Simulation summary

When the Zn_Al–O_N pair in aluminum nitride (AlN) (charge +1, spin 1/2, about Cs symmetry, nucleus: Al with 4 N at 1.87 to 1.91 Å, 1.91 Å from the atom with the most spin) is calculated with HSE, the quadrupole coupling eQVzz/h of ²⁷Al is 4.37 MHz, the field-gradient asymmetry η is 0.01, the net spin on the atom (in its Voronoi cell) is 0.001 electrons, the net s spin on the atom (in its PAW sphere) is -0.002 electrons, the net p spin on the atom (in its PAW sphere) is -0.002 electrons and the net d spin on the atom (in its PAW sphere) is 0.004 electrons.